Computed values

crystal; space group; case; theory; remark; result
Ta at the Ir/SiO2 coincidence phase boundary, (111) plane of Ir against the O-terminated (0001) plane of α-quartz SiO2; -; most stable interstitial site, 0.83 nm² per solute atom, 13:4 coincidence of surface unit cells, 13.9° in-plane rotation, strain in SiO2 of -0.4% and -0.4%; DFT (r2SCAN); "not checked against measurements; an idealized interface, with no sites tried inside the SiO2; the partner has distorted; may depend strongly on the coverage"; impurity segregation energy with respect to the substitutional position in bulk Ir (negative = attractive) -2.46 eV
diamond cubic Si; Fd-3m; In on Si's site next to interstitial Ni, charge 0, spin 1/2, about Cs symmetry, nucleus: Ni with 5 Si at 2.27 to 2.37 Å and 1 In at 2.53 Å, part of the defect and with the most spin; PBEsol on HSE06 geometries; -; net unpaired spin inside the atomic Voronoi polyhedron 0.153 electrons
HF2⁻-induced splitting of SiF3-OSi(OH)3 (SiO2 model cluster) at its Si–O bond under aqueous conditions; -; 2 extra explicit H2O, [etchant] = 1 M, associative pathway; LC-ωPBE-D3(BJ)/SMD//B3LYP-D4; this method missed its lab check; Gibbs energy ΔG of the post-reactive complex relative to the reactants at infinite separation (25 °C) -42.4 kJ/mol
BAs (F-43m) with Zn on 6.25% of the B sites (2.3×10²¹ cm⁻³); -; periodic array of neutral dopants, at the undoped r2SCAN lattice, no spin-orbit coupling; TASK on r2SCAN geometries; not checked against measurements; impurity potential seen by holes 0.52 eV from E_V at a crystal momentum transfer of 0.93 Å⁻¹ (rms matrix element × V_cell) 140 eV Å³
non-crystalline In-Ga oxide of metal composition In:Ga = 1:5; -; O atom (bonded to 3 Ga at 1.90 to 1.95 Å), melt-quench model no. 3, without defects; HSE06 on r2SCAN geometries; "such values missed their lab check; a learned potential made the glass"; ¹⁷O quadrupolar coupling constant C_Q 6.75 MHz
layered hexagonal (held flat) ZnS with Cd on 25% of the cation sites; -; stress-free, one quasi-random Zn36Cd12S48 cell; r2SCAN+rVV10; -; "effective coordination number of Zn 3.4; average bond length of Zn 2.315 angstrom; effective coordination number of Cd 4.2; average bond length of Cd 2.553 angstrom; effective coordination number of S 3.4; average bond length of S 2.360 angstrom"
β-Si3N4(0001) (NH2: 6.0 nm⁻², NH: 6.0 nm⁻²); -; band of the N-H stretch of weakly hydrogen-bonded NH bonded to two Si (one mode per cell) at the reacting site after the step Ru(chd)(CO)3 → Ru(chd)(CO)2* + CO (chd = 1,3-cyclohexadiene), simulation cell of 1.5 nm²; rev-vdW-DF2; "not checked against measurements; the product may have lower forms"; per-cell infrared absorption intensity for light polarized normal to the surface 5.5 km/mol
F-covered Ag(100) at a coverage of 12.0 F atoms/nm², starting from the clean surface; -; cell area 1.33 nm²; r2SCAN+rVV10; "a rebuilt layer, which a real surface needn't reach; from a provisional projection"; "initial mean ICOHP of intact Ag–Ag backbonds, surface Ag later bonded to 1 added F -0.59 eV; ICOHP_avg,after of retained Ag–Ag back bonds for surface Ag coordinated by 1 added F -0.59 eV"
monoclinic hafnium dioxide; -; lanthanum dopant on a hafnium site next to a silicon dopant on a hafnium site, charge -1, C1 symmetry, local vibrational mode: the 3rd highest of 3; HSE06 at r2SCAN's lattice; "its lab check passed, but had no case like this; the structure may be metastable in r2SCAN; may lie within the host's longitudinal optical band"; harmonic wavenumber 837 cm^-1
cubic aluminium arsenide; -; beryllium dopant on an aluminum site next to an oxygen dopant on an arsenic site, charge 0, C3v symmetry, local vibrational mode: the 3rd highest of 7; DFT (r2SCAN); may lie within the host's longitudinal optical band; "harmonic wavenumber 415 cm^-1; harmonic vibrational frequency (64-site supercell, single k-point) 415 cm^-1; ω_harm (¹⁶O→¹⁸O at defect O) 411 cm^-1"
bare molybdenum (110) substrate; -; "band of the antisymmetric Mo-N stretch of NH bonded to three Mo (the lower in wavenumber of 2 such; one mode per cell) at the reacting site after the step NH2* → NH* + H* (earlier: NH2 is adsorbed alone), simulation cell of 1.1 nm²"; r2SCAN+rVV10; "not checked against measurements; the product may have lower forms"; per-cell infrared absorption intensity for light polarized normal to the surface 0.0 km/mol
wurtzite GaN; P63mc; As on N's site next to interstitial Be, charge +2, atom: Be with 3 N at 1.71 Å and 6 Ga at 2.27 to 2.59 Å, part of the defect; r2SCAN ΔSCF; "such values missed their lab check, which had only other elements; functionals differ on Be's initial-state shifts"; "initial-state Be 1s binding-energy shift with respect to the Be_Ga defect with charge -1 3.12 eV; core-hole screening contribution to the Be 1s binding-energy shift with respect to substitutional Be_Ga with charge -1 -0.15 eV"
vacant O site near the interface of orthorhombic-phase HfO2(100) on amorphous SiO2; -; o-HfO2, d = 1.8 Å from interface 1, 3 Hf neighbours; hybrid DFT (HSE06); "one site in one model; the defect moves or rebonds away from this site; this method missed its lab check; includes rebonding"; ΔQ (+2/0) 17.0 amu^½ Å
amorphous Ga2O3; -; "O atom (bonded to 3 Ga; 2.48 Å from the defect) at interstitial H (charge +1; as a hydroxyl; nearest metals Ga at 2.3 Å, Ga at 2.6 Å, Ga at 2.7 Å, Ga at 2.7 Å and Ga at 2.9 Å)"; LAK on r2SCAN geometries; "such values missed their lab check; a learned potential made the glass"; ¹⁷O quadrupolar coupling constant C_Q 4.15 MHz
reaction MoH2Cp2* → MoHCp2* + H* on Si-terminated tetragonal MoSi2(112) precovered with 4.8 I per nm²; -; A = 1.65 nm²; optB88-vdW//rev-vdW-DF2; "the same calculation in rev-vdW-DF2 missed its lab check on clean surfaces' barriers; the surface itself rearranges; the layer rearranges into a higher form than its reference, and a lower one may exist; the clean surface was searched harder than the layer"; transition-state energy relative to that on the clean surface, both referenced to the gas phase 0.71 eV
non-crystalline In-Ga oxide of metal composition In:Ga = 2:1; -; "O atom (bonded to 2 In and 2 Ga; 2.91 Å from the defect) at an O vacancy holding one H (charge -1; as H on metal; the missing O was bonded to 1 In and 2 Ga; nearest metals In at 1.5 Å, Ga at 2.1 Å, Ga at 2.1 Å, In at 3.2 Å and Ga at 3.4 Å)"; LAK on r2SCAN geometries; "such values missed their lab check; a learned potential made the glass; the structure isn't a minimum in HSE06; it may ionize in a larger cell; metals trap two of the electrons, and in HSE06 such forms are almost never as stable as charge +1"; ¹⁷O quadrupolar coupling constant C_Q 1.47 MHz